HfZrC (space group #160), on the lattice of HfTiC; GGA-PBEsol; density of states within about 0.2 eV of the Fermi energy 0.361 states/eV per atom; average Fermi velocity 4.832 10⁵ m/s; direction-averaged Drude plasma frequency 4.180 eV; basal-plane Drude plasma energy ħω_p 4.377 eV; ωp ∥ c 3.757 eV; direction-averaged ρλ 14.76 10⁻¹⁶ Ω m²